PBE predicts that Sc2Ga2AlN5 (I4mm) has a formation enthalpy of -0.9 eV atom⁻¹.

LDA predicts that BiAlSb2Te6 (R3m, #160) has a formation enthalpy of -0.2 eV atom⁻¹.